Computed values

GeO2, (001) film, about 7 Å thick by PBE -> E<sub>vac</sub> − E<sub>CBM</sub> 6.50 eV
Cu2GaAlO4 (space group Pnnm), (001) surface, 7.3 Å film by PBEsol -> E<sub>vac</sub> − E<sub>CBM</sub> 3.73 eV
Sc2AlN3 (space group I4/mmm), (001) surface, 19.6 Å film by PBE -> E<sub>vac</sub> − E<sub>CBM</sub> 2.95 eV
α-As<sub>2</sub>Te<sub>3</sub> (space group C2/m), (100) slab, 20.9 Å thick film by HSE06@PBE -> E<sub>vac</sub> − E<sub>CBM</sub> 4.18 eV
Y<sub>2</sub>Si<sub>3</sub>N<sub>4</sub>O<sub>3</sub> melilite, (100) slab, 11.5 Å thick film by HSE06@PBE -> E<sub>vac</sub> − E<sub>CBM</sub> 2.49 eV
t-ZrO<sub>2</sub>, (101) slab, 5.9 Å thick film by PBEsol -> E<sub>vac</sub> − E<sub>CBM</sub> 3.04 eV [experiment: ZrO2 (phase not stated): electron affinity = 2.07 eV]
Sc<sub>2</sub>Sb<sub>2</sub>S<sub>3</sub>Te<sub>3</sub>, ultrathin sheet by PBEsol (remark: doubtful) -> E<sub>vac</sub> − E<sub>CBM</sub> 4.85 eV
Al<sub>3</sub>Ga<sub>2</sub>InSb<sub>6</sub> (space group P31m), (10-10) slab, 20.0 Å thick film by PBE -> E<sub>vac</sub> − E<sub>CBM</sub> 3.98 eV
ordered Hf<sub>0.5</sub>Ti<sub>0.5</sub>O<sub>2</sub> (space group P2/c), (001) slab, 10.1 Å thick film by HSE06 -> E<sub>vac</sub> − E<sub>CBM</sub> 3.17 eV
AlAs, (110) slab, around 12 Å in thickness by PBE -> E<sub>vac</sub> − E<sub>CBM</sub> 4.29 eV
Y2Sc3N5 (space group C2/m), (100) surface, 19.1 Å film by PBE -> E<sub>vac</sub> − E<sub>CBM</sub> 3.01 eV
litharge (PbO), ultrathin sheet, number of layers: 4 by rev-vdW-DF2 -> E<sub>vac</sub> − E<sub>CBM</sub> 2.80 eV
Al3PAs2 (space group I-4m2), (100) surface, 7.9 Å film by r2SCAN -> E<sub>vac</sub> − E<sub>CBM</sub> 4.28 eV
cubic SnCs<sub>2</sub>Br<sub>6</sub>, (111) slab, 12.5 Å thick film by vdW-DF-cx -> E<sub>vac</sub> − E<sub>CBM</sub> 4.53 eV
Bi<sub>3</sub>Sb<sub>3</sub>Se<sub>4</sub>Te<sub>5</sub> (space group Cm), ultrathin sheet, 1-layer-thick film by rVV10 (remark: doubtful) -> E<sub>vac</sub> − E<sub>CBM</sub> 4.57 eV
BN, Al<sub>B</sub> in a sheet, sublattice concentration 1/16 by HSE06@PBE (remark: doubtful) -> E<sub>vac</sub> − E<sub>CBM</sub> 1.72 eV
BAs (space group P6<sub>3</sub>/mmc), ultrathin sheet, number of layers: 4 by rev-vdW-DF2 -> E<sub>vac</sub> − E<sub>CBM</sub> 5.09 eV
diamond-cubic Ge (space group Fd-3m), (001) slab, H-passivated thin film, t = 8.5 Å by r2SCAN -> E<sub>vac</sub> − E<sub>CBM</sub> 3.33 eV
ordered InSe<sub>0.5</sub>S<sub>0.5</sub> (space group R3m), ultrathin sheet, 1-layer-thick film by optB88-vdW (remark: doubtful) -> E<sub>vac</sub> − E<sub>CBM</sub> 4.51 eV
ordered In<sub>0.5</sub>Al<sub>0.5</sub>N (space group P3m1), (11-20) slab, 10.0 Å thick film by HSE06 -> E<sub>vac</sub> − E<sub>CBM</sub> 3.95 eV
AlSb, (11-20) slab, roughly 11 Å in thickness, outermost Sb sites occupied by As by HSE06 -> E<sub>vac</sub> − E<sub>CBM</sub> 3.80 eV
MgPbS2 (space group Pmmn), (010) surface, 17.1 Å film by PBE -> E<sub>vac</sub> − E<sub>CBM</sub> 3.15 eV
Cs<sub>2</sub>SeBr<sub>6</sub> (space group Fm-3m), (111) slab, 6.2 Å thick film by r2SCAN -> E<sub>vac</sub> − E<sub>CBM</sub> 4.07 eV
beta-Sn<sub>3</sub>N<sub>4</sub> (space group P6<sub>3</sub>/m), (0001) slab, 3.4 Å thick film by PBEsol -> E<sub>vac</sub> − E<sub>CBM</sub> 4.91 eV
SnO (space group Pmn2<sub>1</sub>), ultrathin sheet, 1-layer-thick film by revTPSS -> E<sub>vac</sub> − E<sub>CBM</sub> 2.95 eV [experiment: SnO (P4/nmm): electron affinity = 3.8 eV (printed film about 4 nm thick, UPS)]
InSbSTe<sub>2</sub> (space group R3m), ultrathin sheet, number of layers: 2 by MS2 (remark: doubtful) -> E<sub>vac</sub> − E<sub>CBM</sub> 5.36 eV
4H-SiC, (10-10) slab, H-passivated thin film, t = 10.7 Å by PBEsol+D3 -> E<sub>vac</sub> − E<sub>CBM</sub> 2.55 eV
TiO2, (100) film, about 9 Å thick, with S for the outermost O by r²SCAN+rVV10 -> E<sub>vac</sub> − E<sub>CBM</sub> 6.20 eV
Si-I, (001) slab, H-passivated thin film, t = 5.4 Å by HSE06@PBE -> E<sub>vac</sub> − E<sub>CBM</sub> 3.08 eV
Li3As (space group Pm-3m), (111) surface, 4.5 Å film by PBEsol -> E<sub>vac</sub> − E<sub>CBM</sub> 4.12 eV
InP, (110) slab, around 12 Å in thickness by PBE -> E<sub>vac</sub> − E<sub>CBM</sub> 3.97 eV
Na2S (space group Pnma), (001) surface, 12.5 Å film by PBEsol -> E<sub>vac</sub> − E<sub>CBM</sub> 2.01 eV